DFT results

Q: What does HSE06 on r2SCAN geometries give for an O atom (bonded to 1 In, 2 Ga and 1 Zn; 3.70 Å from the defect) at an O vacancy (charge +2; the missing O was bonded to 2 Ga and 1 Zn; nearest metals Ga at 2.5 Å, Zn at 2.7 Å, Ga at 2.7 Å, Ga at 2.9 Å and Ga at 3.1 Å) in a-In–Ga–Zn–O with cation ratio In:Ga:Zn = 1:2:1 (remark: such values missed their lab check; a learned potential made the glass)?
A: The NQCC C_Q for ¹⁷O is 1.51 MHz.

Q: What does HSE06 on r2SCAN geometries give for an O atom (bonded to 4 Zn; 3.81 Å from the defect) at an O vacancy holding two H (charge +2; as one H on metal and a hydroxyl; the missing O was bonded to 4 Zn; nearest metals Zn at 1.8 Å, Zn at 1.9 Å, Zn at 2.1 Å, Zn at 2.4 Å and Zn at 3.4 Å) in amorphous Ga-Zn mixed oxide with a molar Ga-to-Zn ratio of 1:2 (remark: such values missed their lab check; a learned potential made the glass)?
A: The NQCC C_Q for ¹⁷O is -1.26 MHz.

Q: What does LAK on r2SCAN geometries give for an O atom (bonded to 2 In, 1 Ga and 1 Zn at 1.87 to 2.39 Å) in a-In–Ga–Zn–O with cation ratio In:Ga:Zn = 2:1:3 (sample 3, generated by quenching, no defect introduced) (remark: such values missed their lab check; a learned potential made the glass)?
A: The NQCC C_Q for ¹⁷O is 2.72 MHz.

Task: estimate the r2SCAN result for an O atom (bonded to 1 In and 2 Ga; 2.31 Å from the defect) at an O vacancy (charge +2; the missing O was bonded to 3 In and 1 Ga; nearest metals In at 2.4 Å, Ga at 2.5 Å, In at 2.5 Å, In at 2.6 Å and Ga at 3.3 Å) in amorphous In-Ga mixed oxide with a molar In-to-Ga ratio of 2:1 (remark: such values missed their lab check; a learned potential made the glass; includes a lasting rearrangement of the glass; the sign means little, as η is near 1).
Answer: NQCC C_Q for ¹⁷O 3.87 MHz and η$_{Q}$ 0.98

Task: estimate the r2SCAN result for an O atom (bonded to 1 In, 1 Ga and 1 Zn; 3.78 Å from the defect) at an O vacancy with one H 3.5 Å away (charge -1; as H on metal; the missing O was bonded to 1 Ga and 3 Zn; the metals nearest to the vacant site are Zn at 1.5 Å, Ga at 1.7 Å, Zn at 2.0 Å, In at 3.3 Å and Ga at 3.5 Å) in a-In–Ga–Zn–O with cation ratio In:Ga:Zn = 3:2:1 (remark: such values missed their lab check; a learned potential made the glass; metals trap two of the electrons, and in HSE06 such forms are almost never as stable as charge +1).
Answer: NQCC C_Q for ¹⁷O 5.38 MHz and η$_{Q}$ 0.41

Q: What does LAK on r2SCAN geometries give for an O atom (bonded to 3 In and 1 Ga; 3.30 Å from the defect) at an O vacancy (charge 0; the missing O was bonded to 1 In and 2 Ga; nearest metals Ga at 1.5 Å, In at 1.6 Å, Ga at 2.6 Å, Ga at 3.3 Å and In at 3.4 Å) in amorphous In-Ga mixed oxide with a molar In-to-Ga ratio of 1:1 (remark: such values missed their lab check; a learned potential made the glass)?
A: The NQCC C_Q for ¹⁷O is -3.20 MHz.

Q: What does LAK on r2SCAN geometries give for an O atom (bonded to 1 In and 3 Zn; 2.62 Å from the defect) at an O vacancy with one H 2.1 Å away (charge -1; as H on metal; the missing O was bonded to 2 Ga and 1 Zn; the metals nearest to the vacant site are Ga at 1.4 Å, Ga at 1.4 Å, Zn at 2.1 Å, In at 3.1 Å and Zn at 3.1 Å) in amorphous In-Ga-Zn oxide (In:Ga:Zn = 1:1:2) (remark: such values missed their lab check; a learned potential made the glass; metals trap two of the electrons, and in HSE06 such forms are almost never as stable as charge +1)?
A: The NQCC C_Q for ¹⁷O is 1.92 MHz.

Task: estimate the LAK on r2SCAN geometries result for an O atom (bonded to 1 In, 1 Ga and 1 Zn; 3.30 Å from the defect) at interstitial H (charge -1; as a hydroxyl; nearest metals Zn at 2.3 Å, Zn at 2.4 Å, In at 2.4 Å, Zn at 2.5 Å and Ga at 3.3 Å) in a-In–Ga–Zn–O with cation ratio In:Ga:Zn = 2:1:2 (remark: such values missed their lab check; a learned potential made the glass; it may ionize in a larger cell; metals trap two of the electrons, and in HSE06 such forms are almost never as stable as charge +1).
Answer: NQCC C_Q for ¹⁷O 3.83 MHz